| compound | symmetry | functional | result |
|---|---|---|---|
| K₅Au₄Se₈Br | P4/m | DFT (r2SCAN) | ΔHf -0.81 eV/atom |
| KCuF4 | Pnma | r²SCAN+rVV10 | maximum magnetic moment on an individual atom 1.11 μB; Js 0.00 T; magnetic energy difference ΔE = E_other − EFM (lowest-energy other order) -204 meV per magnetic atom |
| LiGeSiN₃ | Cc | DFT (r2SCAN) | compression modulus 151 GPa |
| Zr2TiS6 | P-31m | hybrid DFT (HSE06) | calculated direct gap Eg^dir 1.89 eV |
| Sc₃Ni₆SiB₂ | R3̄m | DFT (r2SCAN) | V/N 12.0 Å³ per atom |
| Na₂CaTi₂O₅ | C2/m | DFT (r2SCAN) | maximum magnetic moment on an individual atom 0.77 μB; Js 0.00 T; magnetic energy difference ΔE = E_other − EFM (lowest-energy other order) -3 meV per magnetic atom |
| Ag₃CuF₆ | P3̄1c | r²SCAN+rVV10 | density 5.99 g/cm^3; ΔE vs. competing phases 38 meV atom⁻¹; cohesion energy 3.31 eV/atom |
| Fe3Al2Ge3 | P-1 | DFT (r2SCAN) | V/N 13.3 Å³ per atom |
| ZrWC₂ | R3̄m | DFT (r2SCAN) | net magnetic moment μ 0.00 μB/atom |
| Ba₃Cu₂Sc₂O₅Se₂ | I4/mmm | r²SCAN+rVV10 | density 6.02 g/cm^3; ΔE vs. competing phases -19 meV atom⁻¹; cohesion energy 5.75 eV/atom |
| LiMnF₃ | P1 | DFT (r2SCAN) | ΔHf -2.96 eV/atom |
| SrNdON | P2₁/c | DFT-PBE | density 6.17 g/cm^3; ΔE vs. competing phases 72 meV atom⁻¹ |
| OsVF₆ | P1̄ | r²SCAN+U | maximum magnetic moment on an individual atom 1.70 μB; Js 0.12 T |
| TbRh₂Zn | Fm3̄m | DFT-PBE | density 10.55 g/cm^3; ΔE vs. competing phases 28 meV atom⁻¹; density of states at the Fermi energy 0.57 per eV per atom |
| La3AgSiSe7 | P63 | hybrid DFT (HSE06) | calculated electronic band gap 2.35 eV |
| CsMg2Zn2P3 | P-4m2 | DFT (r2SCAN) | net magnetic moment μ 0.00 μB/atom |
| NiMnTeO₆ | P4₂nm | hybrid DFT (HSE06) | calculated direct gap Eg^dir 1.94 eV; density 6.12 g/cm^3 |
| Re₅Os₂B₄ | R3̄m | DFT (r2SCAN) | modulus of rigidity 165 GPa; Young modulus 430 GPa |
| Ba₃MgTa₂O₉ (barium magnesium tantalum oxide) | P3̄m1 | DD-r²SCANH with spin-orbit coupling | minimum direct energy gap less the fundamental gap with the dielectric-dependent hybrid DD-r²SCANH 0.12 eV |
| B3 beryllium telluride | - | DFT (r2SCAN) | net magnetic moment μ 0.00 μB/atom |
| Na2AgBi | Cmme | r²SCAN+rVV10 | net magnetic moment μ 0.00 μB/atom |
| KCr₅S₈ | C2/m | DFT (r2SCAN) | net magnetic moment μ 0.00 μB/atom |
| TlLuZr₃S₈ | P3̄m1 | r²SCAN+rVV10 | density 4.15 g/cm^3; ΔE vs. competing phases 33 meV atom⁻¹; cohesion energy 5.54 eV/atom |
| AlCrO₂(OH)₂ | Pc | DFT-PBE | maximum magnetic moment on an individual atom 2.33 μB; Js 0.00 T; magnetic energy difference ΔE = E_other − EFM (lowest-energy other order) -40 meV per magnetic atom |